Calculations on one phosphorus atom incorporated on the molybdenum sublattice of Mo₃Si at 0.6 Å below the silicon-terminated (110) face (optimized geometry has P off its nominal site) with BEEF-vdW on rescaled rev-vdW-DF2 geometries (remark: the same calculation in rev-vdW-DF2 missed its lab check on pure metals) yield a reaction energy of P-for-Mo substitution by PH₃ gas, with 3/2 H₂(g) and solid Mo as by-products of 0.62 eV and a segregation energy ΔE_seg referenced to a like site 4.1 Å beneath the surface (negative values favour this site) of -0.23 eV.
Calculations on the etch step (*CH2)2(*O)SiF + H(g) → (*CH2)(*O)SiF• + *CH3 (H• breaking the Si-C back bond, from the C side; CH2 in place of two of the site's O neighbours) on α-cristobalite SiO2(101) with 4.9 single silanols per nm² (1.63 nm² cell) with ωB97M-V//r²SCAN+rVV10 (remark: not checked against measurements; the product probably lies well above its usual form) yield an energy of reaction, separated reactants to product of -0.05 eV.
Calculations on Si-Si bond breaking in SiH₂(OH)-Si(SiH₃)₂GeH₃ (cluster model of SiGe, etchant: HF, solvent: water) (3 additional explicit water molecules, 1 M etchant, associative mechanism) with PBE0-D3(BJ)/SMD//B3LYP-D4 (remark: this method missed its lab check; in ωB97M-V/SMD it lies below a neighboring minimum, so is no barrier from that side) yield a G(TS3, H transfer) − G(isolated reactants) at 25 °C of 46.3 kJ mol⁻¹.
Calculations on fluorite-type Ga₂Pt [Fm3̄m] with r²SCAN (remark: not checked against measurements) yield a square of the Drude plasma energy, (ħω_p)² of 71.8 eV².
With transition-state theory on rev-vdW-DF2//r²SCAN+rVV10, we obtain for the reaction Ru(C6H6)(chd) → Ru(chd)* + C6H6* (Ru(C6H6)(chd) = (benzene)(1,3-cyclohexadiene)ruthenium) at a full inhibitor layer of aniline (bound by aniline → C6H6N* + ½ H2; 4.5 per nm²) on bare TiN(100) surface (A = 1.78 nm², P = 10 Pa) (remark: not checked against measurements; a structure isn't fully relaxed; from a constrained structure, not a true saddle; the final products' energy is unknown; with estimated vibrations) a common logarithm of the net per-site reaction rate in s⁻¹ at 150 °C, competition from other reactions ignored of -75.5, a common logarithm of the net per-site reaction rate in s⁻¹ at 250 °C, competition from other reactions ignored of -61.3 and a common logarithm of the net per-site reaction rate in s⁻¹ at 350 °C, competition from other reactions ignored of -51.6.
Calculations on the reaction YOCl(g) + e⁻ → YO⁺(g) + Cl(g) + 2e⁻ with CCSD(T)//ωB97X-D3(BJ) (remark: not checked against measurements) yield a thermochemical reaction threshold ΔE(0 K) of 10.74 eV.
Calculations on the reaction Ni(tmeda)Cl2* → NiCl2* + tmeda* on Si-terminated NiSi2(111) (tmeda: tetramethylethylenediamine) with rev-vdW-DF2 (remark: this method puts whole depositions too far uphill) yield an energy change of the surface reaction, each species adsorbed on its own of -1.04 eV.
Calculations on water attack on cluster-modeled SnO₂ (Sn(OH)₂F-OSn(OH)₃) with Sn-O bond rupture in aqueous solution (extra explicit H2O: 3, medium: pure water, reaction: hydrolysis) with LC-ωPBE-D3(BJ)/SMD//B3LYP-D4 (remark: this method missed its lab check; the change with temperature is unreliable; the metal has fewer neighbors than in many solids, so may react far more easily than its film; the metal may hold too few waters; ωB97M-V's barriers on metals are below measured ones; forms with a further bridge, which can be much lower, were left out) yield a base-10 logarithm of the per-bond Eyring rate (s⁻¹) in neat water at 80 °C of 6.3 and a base-10 logarithm of the per-bond Eyring rate (s⁻¹) in neat water at 160 °C of 7.5.
Calculations on the reaction Si-H* + MoOCl4 → Si-Cl* + MoHOCl3 on (0001)-oriented 4H-SiC whose topmost Si atoms each carry one chemisorbed H (A = 0.98 nm², P = 10 Pa) with transition-state theory on HSE06-D3(BJ)//r²SCAN+rVV10 (remark: r2SCAN+rVV10 missed its lab check on sticking probabilities; on the hexagonally stacked one of this polytype's two terraces; with estimated vibrations) yield a lg(k_rev/s⁻¹), T = 250 °C of -9.0 and a log10 of the probability of reaction per gas-surface collision at 250 °C of -16.0.
With DFT-LDA, we obtain for Gd-doped tetragonal (P42/nmc) HfO₂ with Gd on 6.25% of cation sites and compensating vacancies on 1.56% of O sites (in-plane cell vectors of the polar phase's (111) plane scaled by -3% biaxial strain, own orientation of lowest energy, one special quasi-random Hf₃₀Gd₂O₆₃ cell) (remark: not checked against measurements; the tetragonal cell is distorted, and is tetragonal only on average) an average high-frequency dielectric constant ε_∞ of 4.97.
Calculations on C₂H₄ on F-terminated monoclinic HfO₂(1̄11), 18.3 F per nm² (associative (non-dissociative) adsorption at 0.76 nm⁻²) with r²SCAN+rVV10 (remark: not checked against measurements; the surface is metastable, as it has a lower form) yield an adsorption energy E_ads (negative = exothermic) of -0.48 eV.
Calculations on O-vacancy defect near the interface of an amorphous Al₂O₃ film on amorphous In₃GaZn₂O₈ (at a depth of 1.4 Å in amorphous In₃GaZn₂O₈ from interface 2, with 1 Ga, 2 In and 1 Zn nearest neighbors) with HSE (remark: one site in one model; the glass itself may hold the carrier; not converged with the cell's size; a lower structure may be missing; this method missed its lab check; includes rebonding) yield a ΔQ (+2/0) of 24.4 amu^½ Å.
Calculations on an O atom (bonded to 4 Zn; 3.42 Å from the defect) at an O vacancy (charge 0; the missing O was bonded to 1 In, 1 Ga and 2 Zn; nearest metals Ga at 1.5 Å, Zn at 1.8 Å, In at 2.3 Å, Zn at 2.6 Å and Ga at 3.4 Å) in non-crystalline InGaZnO₄ formed by cooling at 270 kelvin per picosecond with LAK on r²SCAN geometries (remark: such values missed their lab check; a learned potential made the glass; the structure isn't a minimum in HSE06; includes a lasting rearrangement of the glass) yield a C_Q (e²qQ/h) of ¹⁷O of -1.81 MHz.
Calculations on monoclinic ZrO₂ with 5.3 S-for-O substitutions per nm² on its originally clean (1̄11) facet (1.33 nm² supercell) with r²SCAN+rVV10 yield an E_vac(modified) − E_vac(unmodified), each relative to the potential deep in the slab of 1.39 eV.
Calculations on the etch step (*Ge)2(*GeH)SiH + H2O(g) → (*Ge)2SiH(OH) + *GeH2 (H2O breaking the Si-Ge dimer bond) on Si0.5Ge0.5(100)-(2×1), with one H on each dimer atom (at a site where one Si atom starts bonded to H at 1.49, Ge at 2.38, Ge at 2.39, Ge at 2.44 Å, 1.22 nm² cell) with HSE06-D3(BJ)//r²SCAN+rVV10 (remark: not checked against measurements; one random arrangement of the alloy) yield an adsorption energy of the unreacted molecule (negative = exothermic) of -0.16 eV, an energy of reaction, separated reactants to product of -0.59 eV and a reaction energy relative to the separated reactants, at the most favorable site found of -0.65 eV.
Calculations on the reaction Ti(CH3)2(Cp)* → Ti(CH3)2* + (Cp)* on Si-terminated C54-TiSi2(111) with harmonic transition-state theory on optB88-vdW//rev-vdW-DF2 (remark: the same calculation in rev-vdW-DF2 missed its lab check on barriers; the surface itself rearranges; the path may rise further; only an estimate, as no saddle converged) yield a log₁₀(k_−1/s⁻¹), reverse step, per site with θ = 1 for each reacting adsorbate, T = 300 °C of 5.6.